Computed values

crystal, system, method, remark, "Cu 2p3/2 binding energy (referenced to the Fermi level, calibrated to one measured line) [eV]", Cu 2p3/2 core-level shift with respect to the substrate line [eV]
adsorbate-free Cu(111), "surface Cu atom (bonded to 9 Cu, and to As of the adsorbate; 0.1 Å above the adsorbate-free surface's top heavy atom) beside intact adsorbed AsH2(tBu), 1.14 nm⁻² coverage", PBEsol ΔSCF on r2SCAN+rVV10 geometries, "its lab check passed, but had no case like this", 933.02, 0.21